When a Ru atom (in C9H10O3Ru; bonded to 4 C and O, and to 2 Ru of the surface) of reacted tricarbonyl(2,3-dimethylbutadiene)ruthenium (split into C8H10O2Ru (on Ru) and CO (on Ru)) on adsorbate-free Ru(0001) (surface coverage 0.99 nm⁻²) is calculated with r2SCAN ΔSCF on r2SCAN+rVV10 geometries (remark: its lab check passed, but had no case like this; other products may be lower; less sure for a transition metal in a compound), the core-level Ru 3d5/2 binding energy (from the Fermi level, calibrated to one measured line) is 280.25 eV, the core-level Ru 3d5/2 binding-energy shift (relative to the substrate's own line) is 0.26 eV, the initial-state part of the Ru 3d5/2 shift (relative to the substrate's own line) is -0.18 eV and the final-state (screening) part of the Ru 3d5/2 shift (relative to the substrate's own line) is 0.44 eV.

When a surface Ru atom (bonded to 6 Al and 4 Ru, and to O of the adsorbate; level with the adsorbate-free surface's top heavy atom) beside intact adsorbed HCOOH on bare RuAl(110) (coverage 1.00 per nm²) is calculated with PBEsol ΔSCF on r2SCAN+rVV10 geometries (remark: its lab check passed, but had no case like this; its calibration, in a metal, may not carry over; at best metastable, as a reacted form is lower), the core-level Ru 3d5/2 binding energy (from the Fermi level, calibrated to one measured line) is 278.69 eV.